At the LAK on r²SCAN geometries level, a Zn atom (bonded to 4 O; 2.82 Å from the defect) at an O vacancy (charge +2; the missing O was bonded to 1 In, 1 Ga and 1 Zn; nearest metals In at 2.6 Å, Zn at 2.7 Å, Zn at 2.8 Å, Ga at 2.9 Å and In at 3.1 Å) in non-crystalline InGaZnO$_4$ formed by cooling at 270 kelvin per picosecond (remark: such values missed their lab check; a learned potential made the glass; includes a lasting rearrangement of the glass) shows a quadrupole coupling C_Q of ⁶⁷Zn of 28.4 MHz.